Simulation summary

## Mo in Im3̄m, substitutional-interstitial Ti-B pair (Ti on the Mo site), supercell of 108 sites, pair distance 1.98 Å, 4 shared host neighbours, B with 5 neighbouring Mo
DFT (r2SCAN) results
remark: not checked against measurements; the interaction reaches far, so further shells and periodic images may matter
binding energy (positive for attraction): 0.080 eV

## NiSi in Pnma, N-O pair (N off-centre on a vacant Ni site and O off-centre on a vacant Ni site), MnP type structure, 96-site supercell, 3.24 Å apart, on lattice sites 3.34 Å apart, sharing 1 host neighbour, N beside 3 Si and 1 Ni, O beside 3 Si
RPBE on rescaled r2SCAN geometries results
remark: not checked against measurements; may include binding to the vacancies beside the guests; the interaction reaches far, so further shells and periodic images may matter
binding energy (positive for attraction): -0.373 eV

## Cu in Fm-3m, Ir-O pair (Ir on Cu's site and interstitial O), 108-site supercell, 3.16 Å apart, sharing 3 host neighbours, O beside 6 Cu
DFT (r2SCAN) results
remark: not checked against measurements
binding energy (positive for attraction): -0.115 eV

## Rh in Fm-3m, Mn-Mn pair (Mn on Rh's site), 108-site supercell
PBEsol on rescaled r2SCAN geometries results
remark: the same calculation in r2SCAN missed its lab check on indium's pairs in Cu and Ag
binding energy (most stable structure identified, positive for attraction and negative for repulsion): -0.006 eV

## one Ca atom on free-standing pristine monolayer GaS
RPBE on r2SCAN+rVV10 geometries results
remark: the same calculation in r2SCAN+rVV10 missed its lab check
−ΔE_ads at the most stable site, relative to the free atom: 1.11 eV
ETS (through-sheet penetration, free atom = 0): 1.69 eV

## Al1 Ni1 in Pm3̄m, Mn_Al–C_Ni pair with C off-center, isostructural with CsCl, 108 atomic sites per supercell
PBEsol on rescaled r2SCAN geometries results
remark: not checked against measurements; the lone C has another site of nearly the same energy; may include binding to the vacancy beside C
binding energy (most stable structure identified, positive for attraction and negative for repulsion): 0.831 eV

## individual H atom on a defect-free, free-standing trigonal prismatic (1H) WS₂ monolayer
RPBE-D3(0) on r2SCAN+rVV10 geometries results
remark: barely checked against measurements
E(host) + E(free atom) − E(host + atom) at the lowest-energy site: 0.46 eV
ΔE relative to ½ H₂, deepest site: 1.83 eV

## one Re adatom on free-standing monolayer h-BN with a Stone-Wales defect
RPBE on r2SCAN+rVV10 geometries results
remark: the same calculation in r2SCAN+rVV10 missed its lab check; a site away from the opening is lower
−ΔE_ads at the most stable site, relative to the free atom: 2.03 eV
energy of the lowest-energy site referenced to the adatom on the pristine sheet: -2.20 eV

## Ru in P63/mmc, Mn-O pair (Mn on Ru's site and interstitial O), 96-site supercell, 1.77 Å apart, sharing no host neighbours, O beside 3 Ru
RPBE on rescaled r2SCAN geometries results
remark: not checked against measurements; the functionals find different magnetic states
binding energy (positive for attraction): 0.934 eV

## one Pb atom on a free-standing 1H-WSe₂ monolayer with an Se tetravacancy, two adjacent sites vacant in both the top and bottom faces
rev-vdW-DF2 on r2SCAN+rVV10 geometries results
remark: the same calculation in r2SCAN+rVV10 missed its lab check
−ΔE_ads at the most stable site, relative to the free atom: 3.28 eV
ETS (through-sheet penetration, free atom = 0): -1.00 eV
energy of the lowest-energy site referenced to the adatom on the pristine sheet: -2.34 eV
relative energy of the pass-through transition state (zero: adatom on pristine sheet): -0.06 eV

## one Ti atom on a free-standing trigonal-prismatic (1H) MoTe₂ monolayer missing one Te atom from its upper face
HSE06+rVV10 on r2SCAN+rVV10 geometries results
remark: the same calculation in r2SCAN+rVV10 missed its lab check
−ΔE_ads at the most stable site, relative to the free atom: 5.41 eV
ETS (through-sheet penetration, free atom = 0): -2.60 eV
energy of the lowest-energy site referenced to the adatom on the pristine sheet: -3.58 eV
relative energy of the pass-through transition state (zero: adatom on pristine sheet): -0.77 eV

## Al in Fm3̄m, substitutional-interstitial W-O pair (W on the Al site), 108-site supercell, pair separation 4.31 Å, 1 common host neighbor, O coordinated by 4 Al
RPBE on rescaled r2SCAN geometries results
remark: not checked against measurements; may not be converged with the k-mesh
binding energy (positive for attraction): 0.038 eV

## Cs adatom on free-standing 1L 1H-WSe₂ with a WSe6 nanopore (one W and all six Se bonded to it absent)
RPBE on r2SCAN+rVV10 geometries results
remark: the same calculation in r2SCAN+rVV10 missed its lab check; the empty opening is metastable
−ΔE_ads at the most stable site, relative to the free atom: 2.89 eV
ETS (through-sheet penetration, free atom = 0): -1.42 eV
energy of the lowest-energy site referenced to the adatom on the pristine sheet: -2.27 eV
relative energy of the pass-through transition state (zero: adatom on pristine sheet): -0.79 eV

## one Y atom on free-standing pristine monolayer 1H-MoTe2
r2SCAN+rVV10 results
remark: this method missed its lab check; at its deepest site the atom has taken the place of one Mo, which it pushed off
−ΔE_ads at the most stable site, relative to the free atom: 3.28 eV
energy at the most stable site relative to bulk Y: 1.05 eV